{"formula": "Ba4Nb2O9", "sg": "#176", "xc": "hybrid DFT (HSE06)", "remark": "without LO-TO splitting", "maximum zone-center phonon frequency (no LO-TO splitting) [cm^-1]": 809}
{"formula": "LiBeAs", "sg": "#129", "xc": "DFT (r2SCAN)", "ρ_calc [g cm⁻³]": 3.48, "energy relative to the most stable decomposition products [meV/atom]": -115, "atomization energy per atom [eV/atom]": 3.33, "experimental value": "density 3.41 g/cm³ (ZrSiS type, single crystal)"}